Q: What does r²SCAN+rVV10 give for triclinic BaAg2GeSeS3 in P1?
A: The r.m.s. amplitude of vibration of silver parallel to the a axis at 298 K is 0.167 angstrom, the √⟨u_b²⟩ of Ag at 298 K is 0.168 angstrom, the 298 K rms displacement ⟨u_c²⟩^(1/2) of silver atoms is 0.179 angstrom, the r.m.s. amplitude of vibration of barium parallel to the a axis at 298 K is 0.115 angstrom, the √⟨u_b²⟩ of Ba at 298 K is 0.114 angstrom and the 298 K rms displacement ⟨u_c²⟩^(1/2) of barium atoms is 0.108 angstrom.

Q: What does HSE06 + SOC give for marcasite FeTe2 in Pnnm?
A: The intrinsic a-axis thermopower at 600 K is 408 μV K⁻¹, the intrinsic a-axis thermopower at 900 K is 224 μV K⁻¹, the thermopower S (undoped, b direction, 600 K) is 333 μV K⁻¹, the thermopower S (undoped, b direction, 900 K) is 280 μV K⁻¹, the intrinsic c-axis thermopower at 600 K is 652 μV K⁻¹ and the intrinsic c-axis thermopower at 900 K is 482 μV K⁻¹.